Crystal & Space group & Theory & Average distance from the Pd site to its 3 nearest neighbors [Å] \\
\hline
Mg$_{6}$Pd$_{4}$ZnCdSi$_{4}$ & Cm, no. 8 & r²SCAN & 2.468 \\